Calculated properties

r2SCAN+rVV10 with HSE06 band edges predicts that a Cl atom occupying a S lattice site in Sb₂S₃ (antimony trisulfide) (P1̄) (Wyckoff 2i, x = 0.06, y = 0.09, z = 0.38, growth conditions giving the defect its lowest formation energy) (remark: further charges may be stable) has an E_form at the VBM (q = +1) of -0.43 eV, an E_form at the VBM (q = 0) of 1.17 eV and an E_form at the VBM (q = -1) of 2.63 eV.
HSE06 predicts that a randomly substituted solid solution of Zr₀.₁Hf₀.₉Se₃ (P2₁/m) has a theoretical energy gap including spin-orbit interaction of 0.91 eV, a theoretical min. direct gap of 1.31 eV and a theoretical band gap bowing parameter of -0.10 eV.